Task: estimate the r²SCAN result for a neutral Si vacancy (site 1 of 10) in SnGeSi10 [Cm] (36-atom cell, from the pure elements).
Answer: defect formation energy 2.76 eV

Q: What does PBEsol give for a Cu dopant on a Fe site in a sheet of ferrous bromide (FeBr₂) (8.33% Cu doping)?
A: The work function is 5.18 eV.

Q: What does PBE give for a neutral Hf-site vacancy in HfN₃TiZr [P3m1, No. 156] (supercell size: 24 atoms)?
A: The density of states within about 0.4 eV of the Fermi level is 0.313 states/eV per atom.

Task: estimate the PBEsol result for the (001) surface of CoAl4 [I4/m] (5.7 Å film).
Answer: work function 4.52 eV